First-principles data

crystal	space group	system	theory	remark	result
trigonal ordered Ga$_{0.5}$Al$_{0.5}$As	P3m1	-	AM05	-	calculated E$_{g}$ 0.91 eV
NaN3	C2/m	at 3 GPa	PBEsol+D3(BJ)	-	hole effective mass m$_{h}$* harmonically averaged over directions 2.275 m_e
monoclinic Al$_{3}$As$_{3}$GaP	Pm	lattice parameters set to InAl$_{3}$PAs$_{3}$ values	LDA	-	calculated E$_{g}$ 1.09 eV
orthorhombic N$_{2}$SnZn	Pca2$_{1}$	-	PET-OMAD-S (machine-learned potential)	-	mean atomic volume 13.5 Å³ per atom
trigonal CoNiRuSi$_{6}$	P3m1	biaxial ε$_{∥}$ = -0.75%, (0001) plane	PBE	-	a 3.810 Å; unit cell dimension c 9.784 Å; volumetric mass density 5.229 g/cm3; mean NN distance 2.329 Å; shortest Ru–X distance (X in the first shell) 2.403 Å; maximum first-shell bond length around ruthenium 2.540 Å
CoNiGe2	Pmn21	+1% biaxial strain in the (001) plane	PBE	-	N(E) within ~0.2 eV of E$_{F}$ 0.416 states/eV per atom; E$_{strained}$ − E$_{unstrained}$ 1.796 meV atom⁻¹; mean biaxial stress (tension positive) 2.265 GPa
orthorhombic ordered Ge$_{0.5}$Sn$_{0.5}$O	Pma2	-	r2SCAN	doubtful: it includes the strain energy of another functional's geometry	ΔE$_{f}$ -1.23 eV/atom
half-Heusler TiNiSn	F-43m	+1.5% biaxial strain in the (001) plane	SevenNet-0+D3(BJ) (machine-learned potential)	-	minimum optical phonon frequency ω$_{min}$ at the Γ point (imaginary modes negative) 173.6 cm-1
In2GaSb3	Cc	-	LDA	doubtful: it includes the strain energy of another functional's geometry	ΔE$_{f}$ -0.10 eV/atom
MnRuCo2Pb2	P-3m1	-	PBE	-	magnetization M 0.93 μ_B/atom
cubic In$_{3}$Mg	Pm$\bar{3}$m	-	PBE	-	minimum optical phonon frequency ω$_{min}$ at the Γ point (imaginary modes negative) 59.11 cm-1
double perovskite Cl6Cs2NaSc	Fm-3m, No. 225	-	optB88-vdW	-	mean atomic volume 28.6 Å³ per atom